O vacancy adjacent to the Si(001)/SiO₂ interface in model 2, d = 3.9 Å from interface 1 into a-SiO₂, local coordination 2 × Si by HISS (remark: one site in one model; shallow levels aren't counted) => most stable charge state over the full Si bandgap 0.00 e
L12 Pt₃In (Pm-3m), r2SCAN-optimized geometry by PBEsol + Boltzmann transport with a constant mean free path (remark: the same calculation in r2SCAN missed its lab check) => Hall carrier concentration nH at 295 K (from the magnitude of the mean RH) 2.68 ×10²² cm⁻³, Hall mobility per nm of mean free path at 295 K 2.41 cm²/(V s)
Ta(HBr)NBr* dissociation into TaNBr* + HBr* on the nitrogen-terminated (10-11) surface of ε-TaN by optB88-vdW//rev-vdW-DF2 (remark: the same calculation in rev-vdW-DF2 missed its lab check) => activation barrier relative to the adsorbed reactant 0.27 eV
substrate-free Hf₀.₅Zr₀.₅O₂ film 6 cation layers thick, cut parallel to the (010) plane of the monoclinic P21/c crystal, interleaved Hf and Zr planes, top and bottom surfaces each with 1 HCl adsorbed per 27 Å² cell by r2SCAN+rVV10 (remark: not checked against measurements; sensitive to the arrangement of H) => abs. face-to-face vacuum-level offset 0.04 eV, ionisation energy minus that of the adsorbate-free film (taken from the bulk valence band edge, mean of both sides) 0.19 eV
amorphous HfO₂ film surface with an areal OH density of 6.7/nm², reaction [C4H9S]* + HfI4 → I* + [C4H9S]HfI3 at a full inhibitor layer of butanethiol (bound by BuSH + OH* → C4H9S* + H2O; 3.3 per nm²), less one molecule per cell,, 1.19 nm² surface unit cell by optB88-vdW//r2SCAN+rVV10 (remark: not checked against measurements; in the adsorbed product the ligand only bridges to the surface; one patch of a glass that a learned potential made) => reaction energy from the separated reactants to the adsorbed products -1.45 eV
OH-covered a-InGaZnO₄ with 6.9 OH nm⁻², reaction O-H* + O-WF5* → (O)2WF4* + HF (later ligand exchange; following O-H* + WF6 → O-WF5* + HF; the grafted W is bonded to one O and one OH of the surface), surface cell area 1.16 nm² by RPBE//r2SCAN+rVV10 (remark: r2SCAN+rVV10 missed its lab check on barriers; one patch of a glass that a learned potential made) => Ea 0.70 eV, reverse activation energy from the adsorbed products 1.25 eV
encounter complex of WOCl₄ and SiH₂ preceding the gas-phase insertion that yields WO(SiH₂Cl)Cl₃, calculated as a singlet by ωB97M-V//ωB97X-D3(BJ) (remark: not checked against measurements) => relative enthalpy at 298 K (vs. separated reactants) -82.7 kJ/mol
one Bi atom on a perfect, vacancy-free 1T-HfSe₂ ML sheet (freestanding), adsorbed state, relaxed by r2SCAN+rVV10 (remark: this method missed its lab check) => magnitude of z relative to the sheet midplane 4.16 Å
O in place of N at the 180° domain wall on (21-30) in wurtzite AlN, an IDB* with a kink every 2½ cells, whose step moves those kinks, charge +1, one defect per 82 Å² of wall by PBEsol on r2SCAN+rVV10 geometries (remark: not checked against measurements) => energy barrier for moving the defect-free domain wall over the same wall area 0.940 eV
clean W(110), reaction C6H13S* → C6H12 + SH* at a full inhibitor layer of hexanethiol (bound by HexSH → C6H13S* + ½ H2; 6.1 per nm²), 1.48 nm² surface unit cell by r2SCAN+rVV10 (remark: this method missed its lab check on layers' densities and losses; the reference surface relaxed to a lower form; the saddle may be that of another motion) => Ea 1.80 eV
O at a Σ = 5 (001) twist boundary in fcc Ir, Γ = 1/0.74 atoms/nm² by RPBE (remark: only its sign in r2SCAN was checked against measurements) => Rice-Wang change in work of separation per solute atom, solute at its most stable site on either fracture surface (negative if embrittling) -2.57 eV
SrTiO₃–BaTiO₃ perovskite superlattice with (110) orientation, 1 and 1 cation planes in turn, stress-free, space group Pm, pseudocubic axes a ≤ b, single domain at 0 K and fixed strain by r2SCAN+rVV10 with PBEsol's Born charges and ε∞ (remark: this method missed its lab check; the cell is polar, so this may be a frozen ferroelectric's response; omits the quantum motion that keeps real SrTiO3 non-polar) => smallest principal component of the static permittivity tensor 54.5, intermediate principal static relative permittivity 103, static relative permittivity εr (maximum principal value) 318
amorphous indium gallium oxide with an atomic In:Ga ratio of 1:2, O atom (bonded to 1 In and 2 Ga; 3.52 Å from the defect) at an O vacancy holding one H (charge +1; as H on metal; the missing O was bonded to 4 In; nearest metals In at 2.1 Å, In at 2.2 Å, In at 2.3 Å, Ga at 3.3 Å and In at 3.6 Å) by r2SCAN (remark: not checked against measurements; a learned potential made the glass; without the cell's charged background, about 0.2 eV higher per unit of positive charge; with the core hole its sign may differ) => initial-state oxygen 1s core-electron binding energy minus its mean value in the film without defects 0.63 eV, O 1s BE shift (initial state only, same atom, defective minus pristine) 0.14 eV
R3m InGaZnO₄ with 11.1% of the Ga atoms replaced by Al (1.4×10²¹ cm⁻³), Ga and Zn ordered into separate layers, periodic impurities in the neutral charge state, lattice vectors from r2SCAN before doping, SOC off by r2SCAN (remark: not checked against measurements) => number of itinerant carriers in the host bands per dopant 0.00
In2O3 (Ia-3) with Lu on 3.12% of the In sites (9.5×10²⁰ cm⁻³), periodic array of neutral dopants, site beside 6 O, at the undoped r2SCAN lattice, site symmetry 2, no spin-orbit coupling by HSE06 on r2SCAN geometries (remark: this method missed its lab check; another form is close in energy, and other methods may prefer it) => calculated energy gap change due to doping, between the band edges of host character 0.094 eV
absorbed moisture (a single H2O, molecular or as two -OH groups) in amorphous indium-gallium-zinc oxide with a metal atom ratio of 5:1:3, at a site beside a void where it rests at charge 0 as two hydroxyls, with O bonded to Zn at 1.93 Å, In at 2.14 Å, and O bonded to In at 2.18 Å, Zn at 2.22 Å, In at 2.25 Å by r2SCAN (remark: a learned potential made the glass; not checked against measurements, and a related check on crystals missed; one site in one model) => energy of two hydroxyls relative to the intact molecule -0.32 eV
amorphous SiOCN with 11% H (modelled as Si40O40N18C10H14), reaction Si-O + HF → Si-F + H-O of one molecule with one Si-O bond, at one 1.63 Å bond picked for a low transition state, with the attacked Si bonded to 4 O, and the leaving O to 2 Si at an angle of 144° to the bond, before the molecule comes by r2SCAN+rVV10 (remark: the glass is a bond-switching model) => net atomic charge on the attacked Si (Bader) 3.26 e, Bader charge on the leaving O atom -1.63 e
amorphous MoO₃, OH coverage 4.1 nm⁻² (native MoOx model), reaction O-H* + SiMe3(NMe2) → O-SiMe3* + HNMe2 (SiMe3(NMe2) = (dimethylamino)trimethylsilane), 1.46 nm² surface unit cell by optB88-vdW//r2SCAN+rVV10 (remark: r2SCAN+rVV10 missed its lab check on barriers; a lower, reacted state exists; an electron probably moves on adsorption; from a constrained structure, not a true saddle; one patch of a glass that a learned potential made; the adsorbed molecule is an ion) => Ea from the adsorbed state 0.40 eV
cyclo[CCH₂CH₂CHCHCH₂CH₂CH]* → cyclo[CCH₂CH₂CHCHCHCH₂CH]* + H* on Al-terminated θ-CuAl₂(001) by rev-vdW-DF2 => C–H distance in the transition state, breaking bond 1.63 Å, transition-state imaginary-mode wavenumber with immobile slab atoms, sign dropped 921 cm⁻¹, net Bader charge of the adsorbate at the transition state -2.90 e, ZPE(TS) − ZPE(reactant state) -0.22 eV
interstitial C near the interface of SiO2 on 4H-SiC(11-20), 0.9 Å into the amorphous SiO2 from interface 1, bonded to 1 C + 2 Si at charge +2, bonded to 1 C + 2 Si at charge -2 by HISS (remark: one site in one model; includes a wider rearrangement of the stack; the defect moves or rebonds away from this site; not converged with the cell's size; the same calculation in HSE06 missed its lab check) => (-1/-2) charge transition level above the VBM of 4H-SiC 3.42 eV
Li2PtH2 (Immm), r2SCAN structure, axes a < b < c by r2SCAN with spin–orbit coupling + Boltzmann transport with a constant mean free path (remark: the same calculation in r2SCAN missed its lab check; the mean Hall coefficient's sign depends on the scattering that is assumed; so anisotropic that a polycrystal's value can lie far from the mean; numerically unsure, as it hardly conducts in one direction) => weak-field ordinary Hall coefficient at 295 K with the magnetic field along the a axis -10.2 ×10⁻¹⁰ m³/C, ordinary RH at 295 K (H ∥ b, low-field limit, negative if electron-like) 4.60 ×10⁻¹⁰ m³/C, initial slope dρ_H/dB of the ordinary Hall resistivity at 295 K for B ∥ c (negative if electron-like) 0.647 ×10⁻¹⁰ m³/C, ordinary Hall effect (OHE) coefficient averaged over orientations at 295 K (weak field, negative for electrons) -1.65 ×10⁻¹⁰ m³/C
elementary step MoO(OH)* + H* → MoO* + H₂O* on Mo(321) by harmonic transition-state theory on optB88-vdW//rev-vdW-DF2 (remark: the same calculation in rev-vdW-DF2 missed its lab check on barriers; only an estimate, as no saddle converged) => log10 of the forward reaction rate per site in s⁻¹ at unit coverages and 200 °C -2.8, log10 of the forward reaction rate per site in s⁻¹ at unit coverages and 300 °C -0.1, log10 of the forward reaction rate per site in s⁻¹ at unit coverages and 400 °C 1.9, log10 of the backward rate constant in site⁻¹ s⁻¹ at 300 °C and unit coverages 11.2
breaking of the Si-O bond in a cluster model of SiO₂, Si(OSiH₃)₂(OH)-OH, on reaction with HF in the aqueous phase, 3 additional explicit H₂O, etchant at 1 mol L⁻¹, associative reaction path by DLPNO-CCSD(T)/CBS//B3LYP-D4 plus ωB97M-V/SMD solvation (remark: this method missed its lab check) => ΔG‡ at 25 °C (maximum rise in G from the reactants or any prior minimum) 68.2 kJ/mol, log10 k (Eyring, per bond, k in s⁻¹, 25 °C, 1 M etchant) 0.8
Br-loss channel forming SnF₃⁻ in DEA to gaseous SnF₃Br by r2SCAN-D4//ωB97X-D3(BJ) (remark: not checked against measurements) => reaction threshold energy from thermochemistry at 0 K -0.96 eV